When K8GdBi (#129) is calculated with r2SCAN meta-GGA, the magnetic moment per atom is 0.76 μ_B/atom.

We ran r2SCAN meta-GGA on TbPd3Au4 (#93) (remark: 4f moments left out) and found that its magnetic moment per atom is 0.00 μ_B/atom.

We ran DFT (PBE) on ZrOS (Pmmn) and found that its magnetic moment per atom is 0.00 μ_B/atom.

When CsCuSe (P63/mmc) is calculated with optB86b-vdW, the magnetic moment per atom is 0.00 μ_B/atom.